Simulation summary

BaSe$_{2}$ (#15)
functional: DFT (PBE)
frequency of the highest optical mode at Γ in the computed cell: 218.8 cm-1

Cu3In2AlO6 (C2/m)
functional: DFT (PBE)
a-axis length: 15.00 Å
unit-cell parameter b: 3.169 Å
c-axis length: 6.803 Å
calculated density: 5.888 g/cc
mean nearest-neighbor separation: 1.919 Å
β (conventional cell): 108.6 °

ordered Sn$_{0.5}$Ge$_{0.5}$S$_{0.25}$Se$_{0.75}$ (#6), two-dimensional structure, 1 layer
functional: rev-vdW-DF2
remark: doubtful
ionization energy: 4.93 eV

sulvanite-type TaCu$_{3}$Se$_{4}$
functional: DFT-LDA
remark: doubtful: it includes the strain energy of another functional's geometry
E$_{form}$: -0.35 eV per atom